Computed values

| Compound | Symmetry | System | Method | Density of states within about 0.4 eV of the Fermi energy [states/eV per atom] |
|---|---|---|---|---|
| IrCuIn4 | P4/mmm | neutral Ir vacancy, 24-atom cell | r2SCAN | 0.424 |